Simulation summary

YScCu2O4 (#164), (0001)-plane biaxial strain: -3.6%, cell clamped out of plane by TASK (remark: doubtful) -> hole effective mass m_h* harmonically averaged over directions 1.582 m0
VPtAl (#194), collinear AFM, moments changing sign from one (10-10) plane to the next by r2SCAN meta-GGA -> DOS within ~0.4 eV of E_F 0.722 states/eV per atom, energy relative to the ferromagnetically initialized configuration -44.22 meV per V atom
Sr2PdH4 (#139) by PET-MAD-S 1.6 (machine-learned potential) -> lowest optical phonon frequency at Γ (imaginary shown as negative) 94.39 1/cm
InPd6Te (#123) by r2SCAN meta-GGA -> mean atomic volume 16 Å3/atom